compound, symmetry, theory, remark, result
CoTi7Si8, Pm, MACE-MPA-0 (machine-learned potential), without LO-TO splitting, highest phonon wavenumber at q = 0 (without LO–TO splitting) 408 cm⁻¹
Mn2Fe5Co, Amm2, revPBE, doubtful: it includes the strain energy of another functional's geometry, formation energy per atom 0.11 eV per atom